Simulation summary

Q: What does r2SCAN give for an O atom (bonded to 3 In and 1 Ga; 3.00 Å from the defect) at an O vacancy holding one H (charge +1; as H on metal; the missing O was bonded to 1 In, 1 Ga and 1 Zn; nearest metals Ga at 1.8 Å, Zn at 1.9 Å, In at 2.2 Å, Zn at 3.2 Å and Ga at 3.2 Å) in a-InGaZnO4 (cooling rate 270 K/ps) (remark: not checked against measurements; a learned potential made the glass; without the cell's charged background, about 0.2 eV higher per unit of positive charge; with the core hole its sign may differ)?
A: The initial-state O 1s core-level shift (CLS) from the mean O binding energy in the defect-free film is 0.46 eV and the initial-state O 1s core-level shift (CLS) from the same atom's binding energy in the pristine structure is 0.14 eV.